| crystal | symmetry | method | remark | result |
|---|---|---|---|---|
| TiTa$_4$Fe$_5$ | P4/mmm, No. 123 | r2SCAN | - | plasma frequency 4.59 eV; rms Fermi velocity 4.37 ×10⁵ m/s; resistivity times mean free path 10.7 ×10⁻¹⁶ Ω m²; lowest plasma frequency 4.37 eV; highest plasma frequency 4.70 eV; resistivity times mean free path along best axis 10.2 ×10⁻¹⁶ Ω m² |
| MgCdIn4S8 | R3m | r2SCAN | - | electron mass (in the ab plane) 0.17 m_e; electron mass (along c) 0.15 m_e |
| Y$_3$ScGa$_{12}$ | P4/mmm, No. 123 | r2SCAN | - | mean Bader charge (Y) 1.47 e; mean Bader charge (Sc) 1.42 e; mean Bader charge (Ga) -0.49 e |
| tetragonal Fe$_{2}$Ge$_{2}$Sm | #139 | r2SCAN | metallic, and in good metals electrons carry most of the heat | bulk over shear modulus 1.93; longitudinal sound speed 4.88 km/s; transverse sound speed 2.70 km/s; mean sound speed 3.01 km/s; Debye temperature 347 K; minimum lattice thermal conductivity 0.86 W/(m K) |